Calculated properties

- WSTe [P$\bar{3}$m1], P-3m1 order with 15% unlike pairs: optB88-vdW (remark: doubtful: it includes the strain energy of another functional's geometry) total energy with respect to the P$\bar{3}$m1 configuration with 10% unlike-atom pairs 6.857 meV per atom